First-principles data

We ran r²SCAN on CrFeCoGe (space group Imm2, no. 44) and found that its states at the Fermi level per eV per atom of its element (Cr 3d) is 0.58, its states at the Fermi level per eV per atom of its element (Fe 3d) is 0.43, its states at the Fermi level per eV per atom of its element (Co 3d) is 0.34, its states at the Fermi level per eV per atom of its element (Ge 4s) is 0.014 and its states at the Fermi level per eV per atom of its element (Ge 4p) is 0.096.